Relaxed structures from a DFT study of SiH2Cl2 adsorbed on Si-terminated NbSi2(10-12) precovered with 7.8 CH3O per nm²

They can include metastable forms and reference structures, such as a clean host or a free molecule. Learned potentials proposed many of the starting structures, and made any amorphous part.

A slab (C12Cl2H38Nb27O12Si61), relaxed in rev-vdW-DF2 with the first 45 atoms held:
152
Lattice="14.3393 0 0 -4.658 10.7008 0 0 0 30" pbc="T T F"
Si 10.837 1.617 6
Si 6.56 2.243 6.037
Si -0.275 5.184 6
Si 9.787 5.81 6.037
Si 2.952 8.751 6
Si -1.325 9.377 6.037
Si 13.782 0.504 6.487
Si 2.67 4.071 6.487
Si 5.897 7.638 6.487
Nb 8.364 0.541 6.881
Si 4.105 1.081 6.863
Nb 11.592 4.108 6.881
Si 7.332 4.648 6.863
Nb 0.479 7.674 6.881
Si 10.559 8.215 6.863
Nb 0.284 2.986 7.313
Nb 3.511 6.553 7.313
Nb 6.738 10.12 7.313
Nb 1.702 0.082 7.744
Nb 4.929 3.648 7.744
Nb 8.156 7.215 7.744
Si 9.119 3.031 7.763
Si -1.993 6.598 7.763
Si 1.234 10.165 7.763
Si 12.238 1.901 8.138
Si 1.126 5.468 8.138
Si 4.353 9.035 8.138
Si 6.803 2.023 8.588
Si 2.526 2.649 8.626
Si 10.03 5.59 8.588
Si 5.753 6.216 8.626
Si -1.082 9.157 8.588
Si 8.981 9.783 8.626
Si 9.748 0.911 9.076
Si -1.364 4.478 9.076
Si 1.863 8.045 9.076
Nb 4.331 0.947 9.47
Si 0.071 1.487 9.451
Nb 7.558 4.514 9.47
Si 3.298 5.054 9.451
Nb 10.785 8.081 9.47
Si 6.525 8.621 9.451
Nb 10.589 3.393 9.901
Nb -0.523 6.96 9.901
Nb 2.704 10.526 9.901
Nb 12.02 0.501 10.309
Si 5.097 3.434 10.323
Nb 0.907 4.068 10.31
Si 8.325 7 10.323
Nb 4.134 7.635 10.309
Si -2.788 10.568 10.323
Si 8.224 2.286 10.696
Si 11.451 5.853 10.695
Si 0.34 9.421 10.696
Si 2.726 2.447 11.236
Si 12.816 3.058 11.246
Si 5.953 6.015 11.24
Si 1.702 6.627 11.247
Si 9.182 9.582 11.24
Si 4.931 10.192 11.246
Si 5.727 1.355 11.724
Si 8.954 4.921 11.723
Si -2.157 8.489 11.722
Nb 0.302 1.406 11.99
Nb 3.528 4.975 11.989
Nb 6.757 8.54 11.989
Si 10.418 1.874 12.094
Si -0.693 5.442 12.094
Si 2.532 9.01 12.097
Nb 3.367 0.223 12.413
Nb 6.592 3.79 12.414
Nb 9.82 7.357 12.412
Si 12.082 0.339 12.948
Nb 7.963 0.826 12.872
Si 0.97 3.905 12.949
Nb 11.19 4.393 12.872
Si 4.194 7.473 12.949
Nb 0.078 7.963 12.874
Si 4.226 2.815 13.137
Si 7.459 6.38 13.14
Si -3.651 9.947 13.141
Si 8.869 3.142 13.442
Si -2.243 6.708 13.438
Si 0.986 10.282 13.448
Si 13.419 1.951 14.123
Si 2.306 5.516 14.124
Si 5.54 9.078 14.122
O 3.648 1.628 14.278
O 6.89 5.198 14.289
O 10.124 8.763 14.291
O 12.471 3.365 14.531
O 1.357 6.931 14.53
O 4.593 10.493 14.531
O 6.562 0.364 14.691
O 9.776 3.92 14.687
O -1.341 7.489 14.679
H 10.444 1.385 15.171
H 1.858 2.193 15.189
H -0.67 4.953 15.175
H 5.098 5.798 15.178
H 2.54 8.529 15.176
H 8.333 9.367 15.18
C 2.851 1.805 15.453
C 6.082 5.394 15.454
C 9.315 8.957 15.456
C 9.704 0.677 15.577
H 5.887 2.098 15.629
C -1.422 4.256 15.576
C 1.803 7.816 15.58
O -0.462 1.46 15.671
O 2.765 5.023 15.671
O 5.998 8.584 15.669
H 9.187 5.572 15.806
H 2.728 0.818 15.927
C 6.106 1.042 15.859
H 5.935 4.413 15.933
C 9.34 4.485 15.919
H 12.048 4.823 15.933
C -1.757 8.002 15.94
H 9.163 7.974 15.928
H -1.857 9.099 15.887
H 8.835 1.234 15.952
H 0.93 8.367 15.956
H 3.36 2.498 16.141
H 6.595 6.082 16.143
H 9.831 9.64 16.149
H 8.394 4.019 16.237
H -2.727 7.565 16.226
H 5.199 0.556 16.25
H 10.166 0.108 16.395
H -0.979 3.69 16.406
H 2.265 7.246 16.396
H 6.896 0.991 16.624
H 1.394 3.791 16.649
H 12.57 0.223 16.724
H 10.107 4.299 16.688
C 1.867 4.782 16.748
H 4.684 7.348 16.718
H -1.006 7.736 16.701
C 5.095 8.371 16.747
H 4.245 9.075 16.726
C 12.986 1.245 16.758
H 12.14 1.953 16.757
H 1.064 5.537 16.805
H 13.549 1.368 17.698
H 2.441 4.811 17.689
H 5.643 8.506 17.695
H 2.904 10.261 18.491
Cl 0.109 9.646 18.906
Cl 2.686 7.551 19.468
Si 2.081 9.516 19.474
H 2.204 10.04 20.853

A slab (C12Cl2H38Nb27O12Si61), relaxed in rev-vdW-DF2 with the first 45 atoms held:
152
Lattice="14.3393 0 0 -4.658 10.7008 0 0 0 30" pbc="T T F"
Si 10.837 1.617 6
Si 6.56 2.243 6.037
Si -0.275 5.184 6
Si 9.787 5.81 6.037
Si 2.952 8.751 6
Si -1.325 9.377 6.037
Si 13.782 0.504 6.487
Si 2.67 4.071 6.487
Si 5.897 7.638 6.487
Nb 8.364 0.541 6.881
Si 4.105 1.081 6.863
Nb 11.592 4.108 6.881
Si 7.332 4.648 6.863
Nb 0.479 7.674 6.881
Si 10.559 8.215 6.863
Nb 0.284 2.986 7.313
Nb 3.511 6.553 7.313
Nb 6.738 10.12 7.313
Nb 1.702 0.082 7.744
Nb 4.929 3.648 7.744
Nb 8.156 7.215 7.744
Si 9.119 3.031 7.763
Si -1.993 6.598 7.763
Si 1.234 10.165 7.763
Si 12.238 1.901 8.138
Si 1.126 5.468 8.138
Si 4.353 9.035 8.138
Si 6.803 2.023 8.588
Si 2.526 2.649 8.626
Si 10.03 5.59 8.588
Si 5.753 6.216 8.626
Si -1.082 9.157 8.588
Si 8.981 9.783 8.626
Si 9.748 0.911 9.076
Si -1.364 4.478 9.076
Si 1.863 8.045 9.076
Nb 4.331 0.947 9.47
Si 0.071 1.487 9.451
Nb 7.558 4.514 9.47
Si 3.298 5.054 9.451
Nb 10.785 8.081 9.47
Si 6.525 8.621 9.451
Nb 10.589 3.393 9.901
Nb -0.523 6.96 9.901
Nb 2.704 10.526 9.901
Nb 12.019 0.5 10.309
Si 5.097 3.434 10.323
Nb 0.907 4.068 10.309
Si 8.324 7.001 10.323
Nb 4.134 7.636 10.31
Si -2.787 10.567 10.323
Si 8.224 2.287 10.696
Si 11.451 5.853 10.695
Si 0.339 9.42 10.696
Si 2.727 2.449 11.239
Si 12.816 3.057 11.245
Si 5.953 6.015 11.237
Si 1.703 6.626 11.247
Si 9.181 9.582 11.24
Si 4.929 10.193 11.247
Si 5.727 1.355 11.723
Si 8.953 4.921 11.723
Si -2.158 8.487 11.724
Nb 0.304 1.405 11.987
Nb 3.529 4.974 11.991
Nb 6.755 8.541 11.989
Si 10.416 1.875 12.096
Si -0.694 5.441 12.094
Si 2.534 9.01 12.095
Nb 3.367 0.223 12.412
Nb 6.593 3.791 12.414
Nb 9.82 7.356 12.413
Si 12.08 0.338 12.948
Nb 7.963 0.829 12.875
Si 0.968 3.904 12.947
Nb 11.19 4.392 12.871
Si 4.198 7.475 12.95
Nb 0.078 7.96 12.874
Si 4.231 2.813 13.14
Si 7.454 6.382 13.137
Si -3.651 9.947 13.139
Si 8.87 3.148 13.446
Si -2.242 6.707 13.443
Si 0.985 10.277 13.443
Si 13.425 1.944 14.117
Si 2.305 5.512 14.125
Si 5.536 9.088 14.124
O 3.664 1.629 14.289
O 6.875 5.198 14.281
O 10.123 8.762 14.289
O 12.475 3.355 14.523
O 1.359 6.929 14.532
O 4.588 10.502 14.534
O 6.55 0.355 14.687
O 9.784 3.927 14.688
O -1.337 7.484 14.688
H 10.44 1.393 15.18
H 1.872 2.229 15.178
H -0.675 4.947 15.172
H 5.089 5.795 15.183
H 2.552 8.522 15.171
H 8.327 9.339 15.185
C 2.854 1.82 15.454
C 6.074 5.387 15.451
C 9.319 8.951 15.458
C 9.691 0.692 15.58
C -1.42 4.241 15.571
C 1.811 7.817 15.577
O -0.454 1.448 15.663
O 2.756 5.017 15.675
H 9.112 5.637 15.67
O 5.995 8.596 15.672
H 5.969 2.005 15.812
H -1.915 9.119 15.836
H 2.703 0.835 15.923
C 6.116 0.918 15.922
H 8.82 1.256 15.94
H 5.929 4.403 15.923
C 9.333 4.577 15.875
H 12.048 4.795 15.939
C -1.768 8.03 15.93
H 9.19 7.969 15.941
H 0.941 8.374 15.95
H 3.368 2.502 16.149
H 6.592 6.071 16.142
H 9.826 9.649 16.142
H 5.169 0.454 16.238
H -2.716 7.563 16.242
H 8.425 4.082 16.255
H 10.137 0.127 16.409
H -0.966 3.673 16.395
H 2.27 7.249 16.398
H 10.122 4.505 16.638
H 12.529 0.217 16.663
H 6.883 0.724 16.69
C 12.98 1.222 16.734
H 1.432 3.788 16.717
H 4.694 7.363 16.735
H -1.002 7.824 16.695
H 4.253 9.09 16.75
H 12.158 1.956 16.755
C 1.856 4.806 16.756
H 1.015 5.521 16.752
C 5.104 8.386 16.759
H 13.541 1.29 17.682
H 2.414 4.923 17.7
H 5.663 8.523 17.7
Cl 10.196 2.537 19.023
Cl -2.328 5.385 18.991
H 12.98 2.777 19.763
Si 11.737 3.568 19.914
H 11.373 3.817 21.328

A slab (C12Cl2H38Nb27O12Si61), relaxed in rev-vdW-DF2 with the first 45 atoms held:
152
Lattice="14.3393 0 0 -4.658 10.7008 0 0 0 30" pbc="T T F"
Si 10.837 1.617 6
Si 6.56 2.243 6.037
Si -0.275 5.184 6
Si 9.787 5.81 6.037
Si 2.952 8.751 6
Si -1.325 9.377 6.037
Si 13.782 0.504 6.487
Si 2.67 4.071 6.487
Si 5.897 7.638 6.487
Nb 8.364 0.541 6.881
Si 4.105 1.081 6.863
Nb 11.592 4.108 6.881
Si 7.332 4.648 6.863
Nb 0.479 7.674 6.881
Si 10.559 8.215 6.863
Nb 0.284 2.986 7.313
Nb 3.511 6.553 7.313
Nb 6.738 10.12 7.313
Nb 1.702 0.082 7.744
Nb 4.929 3.648 7.744
Nb 8.156 7.215 7.744
Si 9.119 3.031 7.763
Si -1.993 6.598 7.763
Si 1.234 10.165 7.763
Si 12.238 1.901 8.138
Si 1.126 5.468 8.138
Si 4.353 9.035 8.138
Si 6.803 2.023 8.588
Si 2.526 2.649 8.626
Si 10.03 5.59 8.588
Si 5.753 6.216 8.626
Si -1.082 9.157 8.588
Si 8.981 9.783 8.626
Si 9.748 0.911 9.076
Si -1.364 4.478 9.076
Si 1.863 8.045 9.076
Nb 4.331 0.947 9.47
Si 0.071 1.487 9.451
Nb 7.558 4.514 9.47
Si 3.298 5.054 9.451
Nb 10.785 8.081 9.47
Si 6.525 8.621 9.451
Nb 10.589 3.393 9.901
Nb -0.523 6.96 9.901
Nb 2.704 10.526 9.901
Nb 12.013 0.514 10.312
Si 5.078 3.408 10.321
Nb 0.899 4.08 10.322
Si 8.312 6.992 10.333
Nb 4.121 7.605 10.275
Si -2.804 10.543 10.362
Si 8.242 2.291 10.701
Si 0.32 9.407 10.703
Si 11.431 5.857 10.758
Si 2.719 2.435 11.161
Si 5.965 5.968 11.189
Si 1.691 6.609 11.229
Si 9.133 9.504 11.169
Si 12.843 3.084 11.286
Si 4.932 10.17 11.251
Si 5.743 1.327 11.66
Si -2.136 8.37 11.696
Si 8.922 4.913 11.753
Nb 3.535 4.955 11.948
Nb 6.691 8.447 11.998
Si 2.494 9.002 12.103
Si 10.479 1.869 12.152
Si -0.76 5.478 12.157
Nb 0.292 1.398 12.277
Nb 6.566 3.764 12.414
Nb 3.294 0.262 12.499
Nb 9.83 7.314 12.491
Si 12.2 0.048 12.819
Nb 7.957 0.813 12.855
Si 1.084 4.051 12.925
Nb 11.216 4.411 12.924
Si 4.151 7.451 12.869
Nb 0.099 7.953 12.854
Si 4.176 2.749 13.079
Si -3.779 9.657 13.11
Si 7.401 6.382 13.312
Si 0.92 10.329 13.428
Si 8.845 3.122 13.452
H -0.014 1.762 14.131
Si 12.577 1.945 14.099
Si 2.481 5.733 14.11
Si 5.466 8.989 14.146
O 6.455 5.205 14.171
Si -2.61 6.745 14.225
H 3.159 0.079 14.396
Si 1.804 1.063 14.433
O 8.694 6.668 14.45
O 4.567 10.45 14.454
O 12.509 3.592 14.611
O 1.48 7.066 14.6
O -1.236 7.747 14.605
O 6.496 0.411 14.678
O 9.735 3.949 14.654
H -0.633 5.184 15.193
H 8.056 8.518 15.185
H 1.921 8.976 15.312
H 4.957 1.545 15.547
C 8.58 7.609 15.523
O 12.265 1.171 15.572
C -0.928 4.191 15.562
C 6.218 5.001 15.567
O 3.179 5.311 15.557
C 2.082 7.934 15.604
H 8.683 1.289 15.692
H -0.021 3.578 15.665
H 5.435 4.236 15.659
H 3.164 7.759 15.674
O 5.522 8.306 15.681
H -0.36 9.264 15.679
C 9.136 0.296 15.782
C 5.962 1.159 15.778
O 11.256 6.321 15.787
H 9.587 7.887 15.842
C -1.004 8.394 15.866
Cl -3.79 10.415 15.931
H 6.629 2.008 15.988
Cl 2.397 2.403 15.983
H 5.85 5.939 16.008
C 9.662 3.954 16.072
H 7.139 4.67 16.069
H 10.142 0.407 16.206
H -1.946 8.751 16.292
H 8.956 3.183 16.42
H 9.328 4.943 16.41
H 8.038 7.139 16.358
H 3.837 10.367 16.418
H 10.658 3.744 16.485
H -1.432 4.28 16.535
H -0.499 7.705 16.557
H 1.611 7.744 16.578
H 5.905 0.506 16.668
C 12.606 1.511 16.909
C 2.734 5.352 16.899
H -0.69 1.848 17.006
H 1.632 5.38 16.979
C 5.981 8.644 16.978
H 6.834 9.341 16.951
C 11.444 6.501 17.17
H 11.932 2.288 17.31
H 3.091 4.449 17.417
H 3.151 6.234 17.413
H 12.494 0.606 17.528
H -1.849 6.333 17.477
H -3.197 7.511 17.498
H 6.302 7.72 17.486
H 5.173 9.095 17.577
H 10.816 5.772 17.711

A slab (C12Cl2H38Nb27O12Si61), relaxed in rev-vdW-DF2 with the first 45 atoms held:
152
Lattice="14.3393 0 0 -4.658 10.7008 0 0 0 30" pbc="T T F"
Si 10.837 1.617 6
Si 6.56 2.243 6.037
Si -0.275 5.184 6
Si 9.787 5.81 6.037
Si 2.952 8.751 6
Si -1.325 9.377 6.037
Si 13.782 0.504 6.487
Si 2.67 4.071 6.487
Si 5.897 7.638 6.487
Nb 8.364 0.541 6.881
Si 4.105 1.081 6.863
Nb 11.592 4.108 6.881
Si 7.332 4.648 6.863
Nb 0.479 7.674 6.881
Si 10.559 8.215 6.863
Nb 0.284 2.986 7.313
Nb 3.511 6.553 7.313
Nb 6.738 10.12 7.313
Nb 1.702 0.082 7.744
Nb 4.929 3.648 7.744
Nb 8.156 7.215 7.744
Si 9.119 3.031 7.763
Si -1.993 6.598 7.763
Si 1.234 10.165 7.763
Si 12.238 1.901 8.138
Si 1.126 5.468 8.138
Si 4.353 9.035 8.138
Si 6.803 2.023 8.588
Si 2.526 2.649 8.626
Si 10.03 5.59 8.588
Si 5.753 6.216 8.626
Si -1.082 9.157 8.588
Si 8.981 9.783 8.626
Si 9.748 0.911 9.076
Si -1.364 4.478 9.076
Si 1.863 8.045 9.076
Nb 4.331 0.947 9.47
Si 0.071 1.487 9.451
Nb 7.558 4.514 9.47
Si 3.298 5.054 9.451
Nb 10.785 8.081 9.47
Si 6.525 8.621 9.451
Nb 10.589 3.393 9.901
Nb -0.523 6.96 9.901
Nb 2.704 10.526 9.901
Nb 12.019 0.501 10.309
Si 5.098 3.434 10.323
Nb 0.907 4.068 10.309
Si 8.324 7.001 10.323
Nb 4.134 7.635 10.309
Si -2.787 10.568 10.322
Si 8.224 2.287 10.696
Si 11.451 5.853 10.695
Si 0.339 9.42 10.695
Si 2.727 2.449 11.24
Si 12.815 3.058 11.246
Si 5.954 6.015 11.24
Si 1.704 6.625 11.246
Si 9.181 9.582 11.238
Si 4.93 10.192 11.247
Si 5.727 1.355 11.724
Si 8.954 4.922 11.724
Si -2.157 8.488 11.722
Nb 0.302 1.407 11.99
Nb 3.529 4.973 11.99
Nb 6.756 8.541 11.99
Si 10.417 1.875 12.094
Si -0.694 5.441 12.094
Si 2.533 9.009 12.094
Nb 3.366 0.223 12.413
Nb 6.593 3.79 12.414
Nb 9.821 7.357 12.412
Si 12.08 0.339 12.948
Nb 7.963 0.827 12.874
Si 0.968 3.904 12.949
Nb 11.19 4.393 12.873
Si 4.196 7.473 12.949
Nb 0.078 7.96 12.872
Si 4.231 2.813 13.141
Si 7.459 6.382 13.141
Si -3.653 9.949 13.137
Si 8.869 3.144 13.443
Si -2.241 6.709 13.44
Si 0.985 10.277 13.442
Si 13.42 1.944 14.126
Si 2.308 5.512 14.124
Si 5.536 9.081 14.125
O 3.663 1.628 14.289
O 6.886 5.198 14.287
O 10.112 8.763 14.278
O 12.471 3.359 14.533
O 1.361 6.928 14.53
O 4.589 10.497 14.533
O 6.55 0.353 14.687
O 9.778 3.921 14.688
O -1.331 7.489 14.684
H 10.444 1.388 15.17
H 1.87 2.223 15.179
H -0.673 4.949 15.177
H 5.094 5.797 15.177
H 2.537 8.532 15.171
H 8.317 9.373 15.153
C 9.292 8.95 15.435
C 2.854 1.817 15.454
C 6.078 5.393 15.453
C 9.698 0.686 15.576
C -1.421 4.247 15.579
C 1.808 7.814 15.578
O -0.459 1.451 15.673
O 2.763 5.018 15.672
O 5.992 8.588 15.673
H 5.961 2.004 15.807
H 9.204 5.59 15.788
H -1.902 9.166 15.777
H 2.706 0.833 15.926
C 6.115 0.918 15.92
H 8.83 1.248 15.944
H 5.932 4.41 15.929
C 9.341 4.502 15.911
H 12.048 4.811 15.941
H 9.121 7.962 15.889
C -1.781 8.076 15.9
H 0.934 8.356 15.962
H 3.367 2.501 16.148
H 6.592 6.08 16.142
H 9.806 9.616 16.144
H 5.171 0.45 16.239
H 8.386 4.053 16.229
H -2.748 7.64 16.193
H 10.153 0.12 16.401
H -0.972 3.68 16.406
H 2.282 7.246 16.39
H 12.566 0.209 16.712
H 6.884 0.731 16.687
H 1.437 3.788 16.71
H 10.101 4.31 16.687
H -1.041 7.874 16.692
H 4.238 9.077 16.732
C 12.993 1.225 16.761
H 12.154 1.943 16.776
C 1.867 4.803 16.755
H 1.032 5.523 16.761
H 4.712 7.359 16.765
C 5.101 8.391 16.764
H 13.562 1.324 17.7
H 2.43 4.908 17.697
H 5.654 8.564 17.702
H 11.035 6.31 18.301
Cl 8.25 6.994 18.657
Cl -3.483 9.101 19.034
Si 10.223 7.152 19.212
H 10.344 6.752 20.633

A slab (C12Cl2H38Nb27O12Si61), relaxed in rev-vdW-DF2 with the first 45 atoms held:
152
Lattice="14.3393 0 0 -4.658 10.7008 0 0 0 30" pbc="T T F"
Si 10.837 1.617 6
Si 6.56 2.243 6.037
Si -0.275 5.184 6
Si 9.787 5.81 6.037
Si 2.952 8.751 6
Si -1.325 9.377 6.037
Si 13.782 0.504 6.487
Si 2.67 4.071 6.487
Si 5.897 7.638 6.487
Nb 8.364 0.541 6.881
Si 4.105 1.081 6.863
Nb 11.592 4.108 6.881
Si 7.332 4.648 6.863
Nb 0.479 7.674 6.881
Si 10.559 8.215 6.863
Nb 0.284 2.986 7.313
Nb 3.511 6.553 7.313
Nb 6.738 10.12 7.313
Nb 1.702 0.082 7.744
Nb 4.929 3.648 7.744
Nb 8.156 7.215 7.744
Si 9.119 3.031 7.763
Si -1.993 6.598 7.763
Si 1.234 10.165 7.763
Si 12.238 1.901 8.138
Si 1.126 5.468 8.138
Si 4.353 9.035 8.138
Si 6.803 2.023 8.588
Si 2.526 2.649 8.626
Si 10.03 5.59 8.588
Si 5.753 6.216 8.626
Si -1.082 9.157 8.588
Si 8.981 9.783 8.626
Si 9.748 0.911 9.076
Si -1.364 4.478 9.076
Si 1.863 8.045 9.076
Nb 4.331 0.947 9.47
Si 0.071 1.487 9.451
Nb 7.558 4.514 9.47
Si 3.298 5.054 9.451
Nb 10.785 8.081 9.47
Si 6.525 8.621 9.451
Nb 10.589 3.393 9.901
Nb -0.523 6.96 9.901
Nb 2.704 10.526 9.901
Nb 12.018 0.501 10.291
Si 5.082 3.434 10.32
Nb 0.907 4.057 10.315
Nb 4.125 7.614 10.289
Si 8.339 7.019 10.356
Si -2.768 10.551 10.361
Si 8.225 2.294 10.681
Si 0.338 9.414 10.71
Si 11.45 5.847 10.755
Si 2.735 2.398 11.229
Si 12.817 3.045 11.244
Si 5.938 5.991 11.225
Si 9.141 9.539 11.195
Si 4.938 10.182 11.23
Si 1.673 6.616 11.283
Si 5.717 1.375 11.695
Si 8.954 4.92 11.737
Si -2.185 8.434 11.675
Nb 0.297 1.379 11.993
Nb 3.495 4.958 11.986
Nb 6.726 8.506 11.992
Si 10.418 1.863 12.067
Si 2.559 8.984 12.081
Si -0.733 5.497 12.166
Nb 6.584 3.775 12.409
Nb 3.36 0.138 12.575
Nb 9.815 7.375 12.598
Nb 8.005 0.861 12.841
Si 12.031 0.255 12.906
Si 0.902 3.902 12.931
Nb 11.209 4.361 12.872
Si 4.166 7.425 12.916
Nb 0.023 8.088 12.882
Si 4.207 2.823 13.146
Si -3.759 9.859 13.109
Si 7.399 6.34 13.167
Si 1.15 10.373 13.396
Si 8.893 3.169 13.453
Si -2.228 6.705 13.755
Si 13.343 1.786 14.125
Si 2.175 5.575 14.089
Si 5.482 9.028 14.112
O 3.558 1.674 14.296
O 6.827 5.144 14.29
O -1.23 9.358 14.293
H 9.892 6.888 14.387
O 12.373 3.18 14.496
O 4.605 10.479 14.492
O 1.275 7.004 14.593
O 6.688 0.495 14.657
O 9.692 4.071 14.67
H 1.963 2.82 15.01
Si 9.21 8.368 15.035
H 10.391 1.397 15.148
H 5.005 5.81 15.079
H 2.381 8.701 15.128
H 8.12 9.377 15.088
C 2.589 1.977 15.324
H -0.73 4.674 15.252
C 5.903 5.262 15.391
O -2.314 6.785 15.438
H 1.941 1.107 15.475
C 9.739 0.614 15.565
C -1.529 3.998 15.596
O 2.716 5.048 15.595
C 1.921 7.822 15.602
O 5.86 8.463 15.626
C -0.785 9.717 15.586
H 0.263 10.059 15.573
O -0.507 1.335 15.65
H 5.605 4.244 15.677
C 6.333 1.29 15.797
H 5.27 1.557 15.774
H 6.936 2.208 15.775
H 11.949 4.578 15.918
H -1.401 10.507 16.025
H 8.873 1.064 16.067
C 9.586 3.974 16.094
H 2.703 7.246 16.108
H 6.406 5.775 16.22
H 10.319 0.027 16.288
H 3.124 2.238 16.253
H 1.17 8.141 16.337
H -0.836 8.855 16.252
Cl -3.726 9.345 16.311
H -1.147 3.385 16.42
H 8.531 3.828 16.374
H -0.47 6.761 16.418
H 10.191 3.137 16.476
H 9.928 4.921 16.529
H 1.236 4.011 16.65
C -1.552 6.75 16.619
Cl 8.481 7.081 16.622
H 6.553 0.72 16.716
H 8.012 10.653 16.682
C 13.027 0.991 16.771
C 1.948 4.845 16.773
C 5.116 8.376 16.825
H 4.235 9.042 16.827
H 12.155 1.659 16.879
H 4.769 7.339 16.976
H 1.376 5.743 17.062
H -1.784 5.839 17.199
H -1.834 7.604 17.253
H 2.641 4.597 17.592
H 13.65 1.067 17.675
H 5.774 8.645 17.667

A slab (C12Cl2H38Nb27O12Si61), relaxed in rev-vdW-DF2 with the first 45 atoms held:
152
Lattice="14.3393 0 0 -4.658 10.7008 0 0 0 27.5" pbc="T T F"
Si 10.837 1.617 6
Si 6.56 2.243 6.037
Si -0.275 5.184 6
Si 9.787 5.81 6.037
Si 2.952 8.751 6
Si -1.325 9.377 6.037
Si 13.782 0.504 6.487
Si 2.67 4.071 6.487
Si 5.897 7.638 6.487
Nb 8.364 0.541 6.881
Si 4.105 1.081 6.863
Nb 11.592 4.108 6.881
Si 7.332 4.648 6.863
Nb 0.479 7.674 6.881
Si 10.559 8.215 6.863
Nb 0.284 2.986 7.313
Nb 3.511 6.553 7.313
Nb 6.738 10.12 7.313
Nb 1.702 0.082 7.744
Nb 4.929 3.648 7.744
Nb 8.156 7.215 7.744
Si 9.119 3.031 7.763
Si -1.993 6.598 7.763
Si 1.234 10.165 7.763
Si 12.238 1.901 8.138
Si 1.126 5.468 8.138
Si 4.353 9.035 8.138
Si 6.803 2.023 8.588
Si 2.526 2.649 8.626
Si 10.03 5.59 8.588
Si 5.753 6.216 8.626
Si -1.082 9.157 8.588
Si 8.981 9.783 8.626
Si 9.748 0.911 9.076
Si -1.364 4.478 9.076
Si 1.863 8.045 9.076
Nb 4.331 0.947 9.47
Si 0.071 1.487 9.451
Nb 7.558 4.514 9.47
Si 3.298 5.054 9.451
Nb 10.785 8.081 9.47
Si 6.525 8.621 9.451
Nb 10.589 3.393 9.901
Nb -0.523 6.96 9.901
Nb 2.704 10.526 9.901
Nb 12.015 0.498 10.287
Si 5.086 3.437 10.322
Nb 0.906 4.063 10.327
Si 8.329 6.992 10.305
Nb 4.128 7.624 10.31
Si -2.759 10.563 10.344
Si 8.226 2.29 10.691
Si 11.45 5.86 10.728
Si 0.342 9.412 10.717
Si 2.739 2.409 11.225
Si 5.935 5.998 11.234
Si 9.157 9.569 11.188
Si 4.944 10.186 11.243
Si 12.818 3.054 11.266
Si 1.666 6.627 11.305
Si -2.178 8.464 11.646
Si 5.716 1.373 11.711
Si 8.953 4.907 11.719
Nb 0.312 1.382 11.989
Nb 3.498 4.975 11.994
Nb 6.772 8.518 11.993
Si 10.438 1.869 12.09
Si 2.565 9 12.094
Si -0.753 5.522 12.176
Nb 6.582 3.778 12.414
Nb 9.822 7.351 12.388
Nb 3.332 0.153 12.568
Si 12.097 0.267 12.892
Nb 8.006 0.853 12.864
Si 0.891 3.926 12.948
Nb 11.185 4.402 12.875
Nb 0.007 8.094 12.902
Si 4.202 7.451 12.957
Si 4.205 2.837 13.141
Si 7.451 6.354 13.119
Si -3.787 9.788 13.133
Si 1.123 10.363 13.413
Si 8.88 3.168 13.451
Si -2.317 6.779 13.736
Si 13.363 1.88 14.091
Si 2.19 5.586 14.103
Si 5.544 9.076 14.114
O 3.544 1.696 14.295
O 6.84 5.192 14.266
O -1.31 9.356 14.278
O 12.431 3.275 14.485
O 4.694 10.531 14.536
O 1.288 7.018 14.609
O 6.684 0.427 14.695
O 9.749 3.975 14.707
H 1.917 2.779 15.033
H 10.272 1.591 15.173
H 5.061 5.838 15.152
H 2.342 8.739 15.171
C 2.647 2.033 15.369
C 6.029 5.398 15.43
O -2.492 6.841 15.43
H 5.544 1.977 15.525
C 9.875 0.661 15.599
O 2.72 5.063 15.618
H 9.119 5.73 15.647
C 1.914 7.836 15.628
O 6.058 8.555 15.628
C -1.113 9.709 15.631
H 2.109 1.13 15.671
O 13.693 1.407 15.666
H -4.231 10.31 15.725
H -0.599 10.677 15.73
C 6.325 1.256 15.804
C 12.405 3.736 15.849
H 11.827 4.657 15.85
H 8.34 10.131 15.762
H 5.848 4.415 15.891
C 9.247 4.658 15.864
H 10.684 0.144 16.132
C 13.833 0.066 16.105
H 7.221 1.81 16.116
H 6.562 6.06 16.128
H 2.716 7.277 16.126
H -0.507 8.957 16.147
H 3.231 2.435 16.212
H -0.91 3.934 16.196
H 8.286 4.217 16.166
H -2.086 9.773 16.152
H 9.061 0.885 16.305
H -0.589 6.752 16.295
H 1.16 8.117 16.378
H 11.942 2.983 16.505
H 5.973 0.625 16.637
C -1.655 6.815 16.567
H 9.97 4.539 16.684
H 4.356 9.121 16.736
H 1.431 3.92 16.796
C 1.913 4.913 16.778
H 1.119 5.673 16.844
C 5.253 8.482 16.797
H 4.922 7.443 16.966
H 13.861 0.071 17.206
H -1.899 5.939 17.193
H -1.824 7.711 17.183
H 2.558 5.006 17.668
H 5.855 8.802 17.664
Cl -0.443 4.459 19.608
Cl 0.767 7.596 19.551
H -1.835 6.814 20.543
Si -0.453 6.281 20.56
H 0.086 6.103 21.928
